Simulation summary

Formula & Symmetry & System & Theory & Highest principal refractive index n_max (λ → ∞) & Oscillator energy in the single-oscillator model of refractive index dispersion [eV] \\
\hline
LuTaO₄ (lutetium tantalate) & P2/c & - & r2SCAN with the gap of HSE06, with independent particles & 2.08 & 9.9 \\
ordered Cd₀.₅Zn₀.₅S & I4̄2d & - & r2SCAN with the gap of HSE06, with independent particles & 2.30 & 6.5 \\
Be5Si2N6 & C2 & - & r2SCAN with the gap of HSE06, with independent particles & 2.03 & 11.6 \\
Mg5 N6 Si2 & C222 & - & r2SCAN with the gap of HSE06, with independent particles & 2.12 & 8.0 \\
O8 Si3 Th1 & C2/m & - & r2SCAN with the gap of HSE06, with independent particles & 1.78 & 13.1 \\
Al6 O20 Si1 Te3 & Cmmm & - & r2SCAN with the gap of HSE06, with independent particles & 1.89 & 11.7 \\
In1 Li1 O6 Ti2 & Pmc2₁ & - & r2SCAN with the gap of HSE06, with independent particles & 2.22 & 7.8 \\
fergusonite yttrium niobate & C2/c & - & r2SCAN with the gap of HSE06, with independent particles & 2.16 & 9.1 \\
Be2 Ga4 O14 Si1 Sn2 & P3₁ & - & r2SCAN with the gap of HSE06, with independent particles & 1.86 & 11.5 \\
2H-SiC & P63mc & - & r2SCAN+rVV10 with the gap of HSE06, with independent particles & 2.53 & 8.4 \\
Be7 Mg1 Te8 & C2 & - & r2SCAN+rVV10 with the gap of HSE06, with independent particles & 2.58 & 6.1 \\
Ca2 Ge1 Mo2 O12 Th1 & I4₁/a & - & r2SCAN with the gap of HSE06, with independent particles & 2.05 & 8.9 \\
Th2ZrS6 & P-62m & - & r2SCAN+rVV10 with the gap of HSE06, with independent particles & 3.09 & 3.7 \\
Li1 P2 S6 Sc1 & P3̄1c & - & r2SCAN with the gap of HSE06, with independent particles & 2.52 & 6.2 \\
Ga₂O₃ (gallium(III) oxide) & Ia3̄ & - & r2SCAN with the gap of HSE06, with independent particles & 1.90 & 10.9 \\
LaMg5Sb9Se9S11 & P1 & gap: HSE06 & r2SCAN with the gap of HSE06, with independent particles & 2.90 & 4.4 \\
AlBO₃ (aluminum orthoborate) & C2/c & - & r2SCAN with the gap of HSE06, with independent particles & 1.69 & 16.0 \\
BaB₄O₇ (barium tetraborate) & R32 & - & r2SCAN with the gap of HSE06, with independent particles & 1.63 & 13.7 \\
B21 Be1 P3 Si3 & Pm & - & r2SCAN with the gap of HSE06, with independent particles & 2.87 & 6.4 \\
ordered Sn₀.₂₅Ge₀.₂₅Si₀.₅ & I4̄2d & - & r2SCAN with the gap of HSE06, with independent particles & 3.64 & 3.6 \\
zinc-blende beryllium telluride & - & gap: G0W0 & r2SCAN with the gap of G0W0@r2SCAN, with independent particles & 2.52 & 7.1 \\
Li8TaNb7O24 & R3 & - & r2SCAN with the gap of HSE06, with independent particles & 2.19 & 8.0 \\
Ca2 Hf2 O14 Sn3 Ti1 & Cc & - & r2SCAN with the gap of HSE06, with independent particles & 2.01 & 9.6 \\
La2 S5 Zr1 & Pnma & - & r2SCAN+rVV10 with the gap of HSE06, with independent particles & 2.89 & 5.0 \\